Simulation summary

According to r²SCAN+rVV10, C6H12N2S4 [C2/m] has a distance to the next valence band of 0.81 eV.